With r2SCAN, we obtain for a sulfur interstitial (S_i) in Ni3Si in Pm-3m (ground-state configuration, S adjacent to 6 Ni and 2 Si) (remark: rough, from a coarse k-mesh) a relaxation volume ΔV_rel of 21.1 Å3.

With DD-r2SCAN, we obtain for the selenium–bismuth complex (SeSi–BiSi) in diamond cubic Si (energetically preferred configuration in each charge state) a V_rel (q = 0) of 18.0 Å3, a biaxial strain coefficient of the formation energy, (001) plane, tensile strain positive, charge state q = 0 of -141 meV/%, a rate of change of the formation energy with uniaxial-stress tensile strain along [110], q = 0, lowest value over orientations of -91 meV/% and a strain sensitivity of the defect formation energy under [110] uniaxial tensile stress, signed maximum over orientations (q = 0) of -41 meV/%.